First-principles data

tetragonal Ca₂Pd₃CuSn₄ in No. 115 / r²SCAN / theoretical band gap 0.00 eV
trigonal Eu₂Zn₂O₂SeS in No. 156 / HSE / theoretical band gap 0.84 eV
triclinic Ni₇Pt₅ in No. 1 / r²SCAN / D(EF) with spin-orbit interaction 0.85 per eV per atom / cohesive energy per atom with spin-orbit coupling (SOC) 4.88 eV per atom
Zr3Ir2PdZnGa2 in Amm2 / r²SCAN (remark: metallic, and in good metals electrons carry most of the heat) / Pugh's ductility index (B/G) 2.73 / vl 4.82 km s⁻¹ / shear-wave speed cs 2.39 km s⁻¹ / mean sound speed 2.68 km s⁻¹ / Debye temperature 310 K / κ_min 0.80 W/mK
Ba2AgGe2Si in Fmmm / r²SCAN / ρλ along the worst axis 236 ×10⁻¹⁶ Ω m²
rhombohedral K₂Ca(TeO₃)₂ in No. 166 / r²SCAN / volume per atom 18.4 Å^3/atom
hexagonal BaAg₂In in No. 194 / r²SCAN / mean Bader charge on barium atoms 1.27 e / mean Bader charge on silver atoms -0.57 e / mean Bader charge on indium atoms -0.14 e
rhombohedral Ca₂AuO₂Cl in No. 166 / r²SCAN / average QTAIM atomic volume of Ca 12.7 Å^3 / average QTAIM atomic volume of Au 28.2 Å^3 / average QTAIM atomic volume of O 15.3 Å^3 / average QTAIM atomic volume of Cl 29.0 Å^3
PtSeO3 in P21/m / r²SCAN+rVV10 / valence-band density-of-states effective mass 2.1 m₀ / NV (300 K) 7.6e+19 per cm³ / energy separation between the two highest valence bands 0.24 eV
orthorhombic MgNiGeO₄ in No. 74 / r²SCAN+U shifted to the HSE06 gap / optical absorption edge at 1 μm⁻¹ (direct transitions only) 5.08 eV / theoretical E_onset − Eg 0.91 eV / optical absorption edge at 10 μm⁻¹ (direct transitions only) 5.34 eV / α_dir(589 nm) 0.00 per μm / ideal solar cell efficiency for a 0.5 μm thick absorber with direct absorption only 0.0 %
Pd4Pt4Ag in I4/mmm / r²SCAN / interband imaginary permittivity ε″ at 0.5 eV 143 / interband imaginary permittivity ε″ at 0.75 eV 80 / interband imaginary permittivity ε″ at 1 eV 52 / interband imaginary permittivity ε″ at 1.25 eV 39 / interband imaginary permittivity ε″ at 1.5 eV 28 / interband imaginary permittivity ε″ at 2 eV 18
cubic SrNiP in No. 198 / r²SCAN / lightness in the CIE L*a*b* color space 70 / a* value 0.00 / b* -2 / CIELAB chroma C* 2
orthorhombic Ba₃InAs₃ in No. 62 / r²SCAN+rVV10 shifted to the HSE06 gap / refractive index extrapolated to infinite wavelength 3.06 / optical dielectric constant 9.36 / real part of the complex refractive index at 589 nm 3.72 / Δn (long-wavelength limit) 0.108 / birefringence at 589 nm 0.238 / optical absorption edge at 1 μm⁻¹ (direct transitions only) 1.27 eV
CaRhPtGa2 in P4/nmm / r²SCAN / 4d orbital population per Rh atom (occupied states) 8.5 / occupied Rh 4d band center relative to the Fermi level -2.27 eV / 5d orbital population per Pt atom (occupied states) 9.1 / occupied Pt 5d band center relative to the Fermi level -3.67 eV / 4s orbital population per Ga atom (occupied states) 1.3 / occupied Ga 4s band center relative to the Fermi level -6.77 eV
Rb2Pu2O5 in P4/mmm / r²SCAN+U / magnetic moment 0.00 μB/atom
ZnMnF4 in C2/c / r²SCAN+U shifted to the HSE06 gap / refractive index along the b axis at 589 nm 1.54 / index of refraction at 589 nm for light polarized 10° from the c-axis 1.54 / refractive index nearly perpendicular to (100) at a wavelength of 589 nm 1.55